Simulation summary

Compound & Space group & System & Method & Remark & Surface energy [J m⁻²] \\
\hline
Ba$_{3}$Sr$_{3}$ScInIr$_{2}$O$_{12}$ & R32, #155 & (10-11) facet & DFT (r2SCAN) & perhaps lowered by a distortion & 1.39 \\
V$_{5}$Mn$_{4}$Fe$_{2}$ & I4/mmm, #139 & (116) facet & DFT (r2SCAN) & - & 2.62 \\